DFT results

amorphous InGaZnO4 quenched at 3 K/ps, In atom (bonded to 6 O; 3.85 Å from the defect) at interstitial H (charge +1; as a hydroxyl; nearest metals Zn at 2.6 Å, Ga at 2.6 Å, Zn at 2.7 Å, In at 2.8 Å and In at 3.2 Å) by r2SCAN (remark: not checked against measurements; a learned potential made the glass; includes a lasting rearrangement of the glass; without the cell's charged background, about 0.2 eV higher per unit of positive charge; with the core hole its sign may differ) => In 1s BE shift (initial state only) vs. mean In BE of the defect-free film 0.00 eV, initial-state contribution to the In 1s binding energy shift, referenced to the same atom with no defect present 0.09 eV